Calculated properties

When Co on the Al site at the (112)[1-10] symmetric tilt grain boundary in θ-CuAl₂ (one solute atom per 0.83 nm²) is calculated with DFT (r2SCAN) (remark: not checked against measurements; a lower, rearranged form isn't counted), the segregation energy at the most stable site, relative to a substitutional site in bulk CuAl₂ (negative = favorable segregation) is -1.07 eV.